DFT results

SmCuPb (No. 186) | r2SCAN | mean atomic volume 23.3 Å3/atom